- β-PdBi₂: DFT-LDA DOS within ~0.2 eV of EF 0.418 states/eV per atom, average Fermi velocity 8.638 10⁵ m/s
- InAu₅ in #189: DFT (PBEsol) DOS within ~0.2 eV of EF 0.294 states/eV per atom, Voigt–Reuss–Hill shear modulus 22.09 GPa, VRH Young's modulus 63.24 GPa, elastic stiffness constant C11 181.9 GPa, elastic stiffness constant C12 148.6 GPa, elastic stiffness constant C13 131.1 GPa
- Pd₃Ti₃GeSi₂ in #189: DFT (r2SCAN) DOS within ~0.2 eV of EF 0.508 states/eV per atom
- VB in Pnma: HISS DOS within ~0.2 eV of EF 0.137 states/eV per atom
- PdPtYLa in #216: DFT (PBEsol) DOS within ~0.2 eV of EF 0.705 states/eV per atom, average Fermi velocity 5.718 10⁵ m/s, Voigt–Reuss–Hill shear modulus 23.96 GPa, VRH Young's modulus 66.44 GPa, elastic stiffness constant C11 138.4 GPa, elastic stiffness constant C12 77.09 GPa
- RhPdZnGa in F-43m: mBEEF DOS within ~0.2 eV of EF 0.425 states/eV per atom, average Fermi velocity 5.298 10⁵ m/s
- NbSiAs in P4/nmm, -3% biaxial strain in the (110) plane: DFT-LDA DOS within ~0.2 eV of EF 0.183 states/eV per atom, strain energy 41.76 meV/atom, mean in-plane normal stress in the tension-positive convention -14.99 GPa
- Y3GeS2 in P-3m1: hybrid DFT (HSE06) DOS within ~0.2 eV of EF 0.264 states/eV per atom
- AlTi₂ in #63, keeping the V₂Al lattice: optB86b-vdW DOS within ~0.2 eV of EF 1.311 states/eV per atom, electron spin polarization in an energy window around EF -2.36 %, max. atomic spin moment ms 0.287 μ_B
- AlCu₄Zr in #216: MS-B86bl DOS within ~0.2 eV of EF 0.572 states/eV per atom
- Al₂Ni₃AgHf₂ in #115: r2SCAN+rVV10 DOS within ~0.2 eV of EF 0.597 states/eV per atom
- TiAl3-type Pd₃V, biaxially strained by +2% in the (001) plane: DFT (PBEsol) DOS within ~0.2 eV of EF 0.838 states/eV per atom, average Fermi velocity 2.834 10⁵ m/s, electron spin polarization in an energy window around EF 24.10 %, max. atomic spin moment ms 0.387 μ_B, strain energy 9.373 meV/atom, mean in-plane normal stress in the tension-positive convention 5.165 GPa